DFT results

formula  symmetry  case  method  result
Ag-In-Sn-Bi compound Ag3InSn3Bi  Pmm2  at 4.5 GPa  r2SCAN  calculated band gap 0.0 eV
Nd-Y-In-Al compound NdYIn2Al4  P4/mmm  -  LDA+U  density of states within about 0.2 eV of the Fermi level 0.806 states/eV per atom; spin polarisation near the Fermi level -45.67 %; largest spin moment on one atom 0.867 μB
barium calcium phosphide BaCaP  P4/nmm  -  PBEsol  density 4.002 g/cm³; mean distance to the nearest neighbour 3.023 Å; lattice constant a 4.639 Å; lattice constant c 8.036 Å; mean distance from the P site to its 9 nearest neighbours 3.218 Å
Ca2Co2SiN  Immm  -1.5% biaxial strain in the (010) plane, other dimensions held  MS1  density of states within about 0.2 eV of the Fermi level 0.466 states/eV per atom